Calculated properties

BeZn2SiAsPSe2 (Pmm2) by DFT (r2SCAN) -> ΔEf -0.57 eV atom⁻¹
RbBiSb(001) surface (C2/m) by DFT (r2SCAN) -> ionization potential (IP) 3.19 eV
PtSn3S8 (P2/m) by HSE06+D3 -> cell volume per atom 20.9 A^3/atom
Nb2BAs (P63/mmc), spin-orbit: if heavy by phonons alone in r2SCAN, at 300 K -> ρph(300 K) from r2SCAN with any SOC correction 32.01 μΩ-cm, electron MFP at 300 K (r²SCAN, incl. SOC correction if any) 8.7 nm
Tl3AsSe3 (thallium arsenic selenide) (R3m) by r2SCAN+rVV10 -> G 8 GPa, Young modulus 21 GPa
Cu13Mg6Co3RhSb3O26 (C2) by r2SCAN+U -> MFP above which phonons contribute half of κL at 300 K from the Boltzmann transport equation with r²SCAN+U 153.8 nm, κl,avg (300 K, isotopically pure, BTE, r²SCAN+U) 18.97 W m⁻¹ K⁻¹, 4-phonon to total scattering rate ratio τ_4ph⁻¹/τ_tot⁻¹ for heat-carrying modes (phonon BTE, r2SCAN+U, 300 K) 10.6 %, ratio of polycrystalline (50 nm grains) to single-crystal lattice thermal conductivity at 300 K in r2SCAN+U 37 %
Zr6S (F222) by DFT (r2SCAN) -> G 40 GPa, Young modulus 107 GPa
CaTiV2O8 (P21/m) by DFT (r2SCAN) -> mass density 3.51 g cm⁻³, energy relative to the most stable decomposition products 38 meV per atom, cohesive energy Ec 6.14 eV atom⁻¹